When Cu in an interstitial position complexed with La substituting for Al in alpha-Al2O3 [R-3c] (charge +3, spin 1, about C1 symmetry, nucleus: O with 1 Cu at 1.92 Å and 4 Al at 1.93 to 2.14 Å, 1.92 Å from the atom with the most spin) is calculated with r2SCAN on HSE06 geometries (remark: in a test radical the isotropic part was over 25% off the all-electron value), the isotropic ¹⁷O hyperfine constant A_iso is -21.5 MHz and the ¹⁷O dipolar hyperfine coupling T (A∥ = a_iso + 2T) is -14.4 MHz.

When H in an interstitial position complexed with N substituting for O in polar orthorhombic HfO2 [Pca2_1] (charge +1, spin 1/2, on the O site with 3 Hf at a mean 2.10 Å, about C1 symmetry, nucleus: O with 4 Hf at 2.12 to 2.31 Å, 2.56 Å from the atom with the most spin) is calculated with PBEsol on HSE06 geometries (remark: this charge is never the stable one; the electron may be partly the host's own), the isotropic ¹⁷O hyperfine constant A_iso is -6.19 MHz, the ¹⁷O dipolar hyperfine coupling T (A∥ = a_iso + 2T) is -6.26 MHz, the ¹⁷O quadrupole coupling constant is -0.90 MHz and the atomic spin population (Voronoi partitioning) is 0.038 electrons.